r2SCAN+rVV10 with HSE06 band edges gives MgAl2Se4 on MoSTe (remark: this method failed a lab check: barrier for holes) a valence band discontinuity ΔE_v (positive if higher in MoSTe) of 0.636 eV.
DFT-r2SCAN predicts that crystalline Ta₃MoN₄/a-HfO₂ (remark: a learned potential made the glass; this method failed its lab check) has an effective work function of 4.518 eV.
r2SCAN+rVV10 predicts that R-3m CuInO2(01-12) on F-43m GaSb(110) has a work of separation of 1.05 J m⁻², a minimum distance across the interface d_min of 1.97 Å and an interface dipole potential step ΔV of -0.35 eV.
r2SCAN+rVV10 with HSE06 band edges predicts that Pnma Ru₂Si(100) deposited on R3m BaTiO₃(112̄0) (remark: this method failed a lab check: a barrier's change between two metals on one substrate) has a Schottky barrier to the conduction band of 0.30 eV and a Schottky barrier to the valence band of 3.37 eV.
r2SCAN+rVV10 with HSE06 band edges predicts that I4/mmm KAgO(110) on I4₁/amd TiO₂(101) has a valence band discontinuity ΔE_v (positive if higher in KAgO) of 0.06 eV and a conduction band discontinuity ΔE_c (positive if higher in KAgO) of -0.57 eV.
r2SCAN+rVV10 gives Co(0001) on MoN-ended MoN(11−20) (δ-MoN structure) an interfacial distance of 1.92 Å.
DFT-r2SCAN predicts that a Hf₂Pd/3C-SiC(100) Schottky junction has a specific interfacial energy of 0.96 J m⁻².
dielectric-dependent PBE0 predicts that an a-Si₀.₈La₀.₂O₁.₉ gate dielectric on GaN (remark: a learned potential made the glass) has a calculated insulator band gap of 8.170 eV.
r2SCAN+rVV10 gives a P4₂/n Nb₃Si(100)/I4₁/a CaWO₄(001) junction a minimum distance across the interface d_min of 1.98 Å and an interface dipole potential step ΔV of -0.20 eV.
DFT-r2SCAN predicts that a Zr₂Rh/4H-SiC(0001̄) Schottky junction has a specific interfacial energy of 0.95 J m⁻².
HSE06 with spin–orbit coupling predicts that the InAs/AlP₁₋ₓSbₓ (x = 0.6875) heterojunction grown on InAs(001) has a conduction band discontinuity ΔE_c (positive if higher in AlP₀.₃₁₂₅Sb₀.₆₈₇₅) of 1.004 eV, a valence band discontinuity ΔE_v (positive if higher in InAs) of -0.114 eV, a calculated band gap of InAs of 0.300 eV and a calculated band gap of AlP₀.₃₁₂₅Sb₀.₆₈₇₅ of 1.190 eV.
r2SCAN+rVV10 gives a P6₃/mmc C(0001)/Pmc2₁ AlGaN₂(010) [wurtzite (10-10)] junction a minimum distance across the interface d_min of 3.12 Å and an interface dipole potential step ΔV of -0.59 eV.
r2SCAN+rVV10 with dielectric-dependent hybrid r2SCAN band edges gives F-43m BeTe(100) on F-43m AlAs(100), fit 2 a valence band discontinuity ΔE_v (positive if higher in BeTe) of 0.66 eV.
DFT-r2SCAN gives a MoNi₃/GaAs(100) Schottky junction a specific interfacial energy of 0.99 J m⁻².
DFT-r2SCAN predicts that an a-In₀.₈La₀.₂O₁.₅ gate dielectric on single-layer MoTe₂ (remark: a learned potential made the glass; this method failed its lab check) has a density ρ of the insulating film of 6.433 g/cm³ and a gate dielectric optical permittivity ε_opt of 4.250.
r2SCAN+rVV10 gives a R3̄m BaSiF₆(112̄0)/Fm3̄m MnO(100) junction a work of separation of 0.39 J m⁻², a minimum distance across the interface d_min of 2.34 Å and an interface dipole potential step ΔV of 0.00 eV.